formula, symmetry, case, theory, remark, result
Ti2ReSi (011), "Ama2, orthorhombic", -, DFT (PBEsol), -, specific surface energy 2.35 J/m²
Ni4(SeO3)2ClF3, "Pc, monoclinic", -, DFT (r2SCAN), -, formation energy from the elements -1.34 eV atom⁻¹
Li3AgPb2Te4, "P3m1, trigonal", "ion: Li, by: vacancy, directions: 1", "r²SCAN+rVV10 (on a learned potential's structures, which DFT didn't relax again where its forces were small, with any size correction from that potential's own relaxations)", here with no correction for the supercell's size, diffusion barrier of lithium vacancies along the easiest route 0.33 eV
BeAlB3O7, "P-43m, cubic", -, "r²SCAN, quasi-harmonic to first order", -, mean linear thermal expansion coefficient at 300 K from r2SCAN 3.6 10⁻⁶/K; average linear thermal expansion coefficient from 300 to 1000 K calculated with r2SCAN 6.1 10⁻⁶/K; average Grüneisen parameter at 300 K (r2SCAN) 0.88; (∂P/∂T)_V at 300 K (r2SCAN) 2.17 MPa/K
Ba3ZnTe2S3 (0001), "P6_3/m, hexagonal", -, r²SCAN+rVV10, -, specific surface energy 0.46 J/m²
Ra4Sn, "P4/nbm, tetragonal", -, DFT (r2SCAN), -, formation energy from the elements -0.24 eV atom⁻¹
CuPt2TiO7, "P-1, triclinic", temperature: 300, Boltzmann equation in r²SCAN+U, without scattering by spins, "isotropically averaged lattice contribution to the thermal conductivity at 300 K (DFT+U, r2SCAN functional) 10.8 W/(m·K); κ_lat along the lowest-conductivity axis (T = 300 K, BTE, r²SCAN+U) 8.17 W/(m·K); κ_lat anisotropy ratio (max/min) at 300 K from BTE calculations using r2SCAN with a Hubbard U correction 1.58"
FeGeS, "Pmn2_1, orthorhombic", -, DFT (r2SCAN), -, average volume per atom 14.0 A^3/atom